[DFT-r2SCAN] Ga2Pd8Ni [No. 12]: minimum palladium–gallium bond distance d_min = 2.49 angstrom, minimum nickel–palladium bond distance d_min = 2.54 angstrom
[DFT-r2SCAN] CuCa3ON2 [No. 123]: minimum copper–nitrogen bond distance d_min = 1.79 angstrom, minimum calcium–oxygen bond distance d_min = 2.33 angstrom
[DFT-r2SCAN] Au3PdCa4 [No. 139]: minimum calcium–gold bond distance d_min = 3.09 angstrom, minimum calcium–palladium bond distance d_min = 3.09 angstrom
[DFT-r2SCAN] Mo2W3Nb2 [No. 12]: Mo–Mo nearest-neighbor distance = 2.72 angstrom, minimum tungsten–molybdenum bond distance d_min = 2.75 angstrom, W–W nearest-neighbor distance = 2.75 angstrom, minimum niobium–tungsten bond distance d_min = 2.77 angstrom
[DFT-r2SCAN] Ir2WMg [No. 123]: minimum tungsten–iridium bond distance d_min = 2.69 angstrom, minimum magnesium–iridium bond distance d_min = 2.76 angstrom
[r2SCAN+U] PaMn2AcO8 [No. 82]: minimum manganese–oxygen bond distance d_min = 1.70 angstrom, minimum protactinium–oxygen bond distance d_min = 2.14 angstrom, minimum actinium–oxygen bond distance d_min = 2.52 angstrom
[DFT-r2SCAN] Au2Rh7La3 [No. 166]: Rh–Rh nearest-neighbor distance = 2.67 angstrom, minimum rhodium–gold bond distance d_min = 2.76 angstrom, minimum lanthanum–rhodium bond distance d_min = 3.05 angstrom, minimum lanthanum–gold bond distance d_min = 3.12 angstrom
[DFT-r2SCAN] LaSrB12 [No. 123]: B–B nearest-neighbor distance = 1.67 angstrom, minimum lanthanum–boron bond distance d_min = 3.06 angstrom, minimum strontium–boron bond distance d_min = 3.06 angstrom
[r2SCAN+rVV10] SnPuRb2Se4 [No. 10]: minimum plutonium–selenium bond distance d_min = 2.83 angstrom, minimum tin–selenium bond distance d_min = 2.95 angstrom, minimum rubidium–selenium bond distance d_min = 3.39 angstrom
[DFT-r2SCAN] Sc2MgZrRh4 [R-3m]: minimum scandium–rhodium bond distance d_min = 2.70 angstrom, minimum zirconium–rhodium bond distance d_min = 2.71 angstrom, minimum magnesium–rhodium bond distance d_min = 2.79 angstrom
[r2SCAN+rVV10] TlAgBeBr4 [P21/m]: minimum beryllium–bromine bond distance d_min = 2.17 angstrom, minimum silver–bromine bond distance d_min = 2.67 angstrom, minimum thallium–bromine bond distance d_min = 3.31 angstrom
[r2SCAN+rVV10] AlAgLa2Te5 [No. 36]: minimum aluminum–tellurium bond distance d_min = 2.60 angstrom, minimum silver–tellurium bond distance d_min = 2.80 angstrom, minimum lanthanum–tellurium bond distance d_min = 3.18 angstrom
[r2SCAN+U+rVV10] MnCdBr4 [No. 10]: minimum manganese–bromine bond distance d_min = 2.71 angstrom, minimum cadmium–bromine bond distance d_min = 2.77 angstrom
[r2SCAN+U] UNaRbBr6 [No. 163]: minimum uranium–bromine bond distance d_min = 2.80 angstrom, minimum sodium–bromine bond distance d_min = 2.97 angstrom, minimum rubidium–bromine bond distance d_min = 3.45 angstrom
[r2SCAN+rVV10] YbRbFr2Cl6 [No. 225]: minimum ytterbium–chlorine bond distance d_min = 2.58 angstrom, minimum rubidium–chlorine bond distance d_min = 3.05 angstrom, minimum francium–chlorine bond distance d_min = 3.99 angstrom
[r2SCAN+rVV10] La8Ge3PTe4 [R-3m]: minimum lanthanum–phosphorus bond distance d_min = 3.05 angstrom, minimum lanthanum–germanium bond distance d_min = 3.06 angstrom, minimum lanthanum–tellurium bond distance d_min = 3.29 angstrom
[DFT-r2SCAN] Co3GeN [No. 63]: minimum cobalt–nitrogen bond distance d_min = 1.86 angstrom, minimum cobalt–germanium bond distance d_min = 2.36 angstrom
[r2SCAN+rVV10] U2AgTl3Te6 [No. 12]: minimum uranium–tellurium bond distance d_min = 3.05 angstrom, minimum silver–tellurium bond distance d_min = 3.06 angstrom, minimum thallium–tellurium bond distance d_min = 3.39 angstrom
[DFT-r2SCAN] TiIn [Pnma]: minimum titanium–indium bond distance d_min = 2.88 angstrom
[DFT-r2SCAN] Ru2ScSiC [No. 63]: minimum ruthenium–carbon bond distance d_min = 1.84 angstrom, minimum ruthenium–silicon bond distance d_min = 2.41 angstrom, minimum scandium–carbon bond distance d_min = 2.56 angstrom
[DFT-r2SCAN] Zn2Ir3Ti [No. 65]: minimum titanium–iridium bond distance d_min = 2.59 angstrom, minimum iridium–zinc bond distance d_min = 2.60 angstrom
[DFT-r2SCAN] Sr2ZnOsO6 [I4/m]: minimum osmium–oxygen bond distance d_min = 1.91 angstrom, minimum zinc–oxygen bond distance d_min = 2.06 angstrom, minimum strontium–oxygen bond distance d_min = 2.60 angstrom
[DFT-r2SCAN] MoHf2C3 [No. 164]: minimum molybdenum–carbon bond distance d_min = 2.22 angstrom, minimum hafnium–carbon bond distance d_min = 2.28 angstrom
[DFT-r2SCAN] KBiP4O12 [P21]: minimum phosphorus–oxygen bond distance d_min = 1.48 angstrom, minimum bismuth–oxygen bond distance d_min = 2.37 angstrom, minimum potassium–oxygen bond distance d_min = 2.74 angstrom
[r2SCAN+rVV10] CuCs2Br3 [No. 15]: minimum copper–bromine bond distance d_min = 2.36 angstrom, minimum cesium–bromine bond distance d_min = 3.56 angstrom
[DFT-r2SCAN] AlZn5Mg6 [No. 65]: minimum magnesium–zinc bond distance d_min = 2.78 angstrom, minimum magnesium–aluminum bond distance d_min = 2.88 angstrom
[DFT-r2SCAN] MgRuGa [I4mm]: minimum ruthenium–gallium bond distance d_min = 2.53 angstrom, minimum magnesium–gallium bond distance d_min = 2.72 angstrom
[r2SCAN+U] ScNpMoO6 [P42nm]: minimum neptunium–oxygen bond distance d_min = 2.08 angstrom, minimum scandium–oxygen bond distance d_min = 2.09 angstrom, minimum molybdenum–oxygen bond distance d_min = 2.10 angstrom
[DFT-r2SCAN] YPdPt2 [P4/mmm]: Pt–Pt nearest-neighbor distance = 2.87 angstrom, minimum yttrium–palladium bond distance d_min = 2.87 angstrom
[r2SCAN+rVV10] C3H4N2S [Pbca]: minimum hydrogen–nitrogen bond distance d_min = 1.01 angstrom, minimum carbon–hydrogen bond distance d_min = 1.08 angstrom, minimum carbon–nitrogen bond distance d_min = 1.32 angstrom, minimum carbon–sulfur bond distance d_min = 1.73 angstrom
[r2SCAN+rVV10] La8PSe4S3 [No. 166]: minimum lanthanum–phosphorus bond distance d_min = 2.92 angstrom, minimum lanthanum–sulfur bond distance d_min = 2.93 angstrom, minimum lanthanum–selenium bond distance d_min = 3.07 angstrom
[DFT-r2SCAN] C15 Al2Tm: Al–Al nearest-neighbor distance = 2.74 angstrom, minimum thulium–aluminum bond distance d_min = 3.22 angstrom